Crystal & Symmetry & Case & Method & Remark & Result \\
\hline
BiGaPt$_2$ZrHf & No. 82 & - & PET-OMAD-S (machine-learned potential) & - & isotropic aggregate V$_S$ 2.180 km/s; θ$_D$ from the mean sound velocity 264.0 K \\
RhKCs$_2$Cl$_6$ & No. 225 & neutral Cs on the K site, 40 atoms per supercell, pure elements as reference & vdW-DF3-opt1 & doubtful: it includes the strain energy of another functional's geometry & formation enthalpy 0.34 eV \\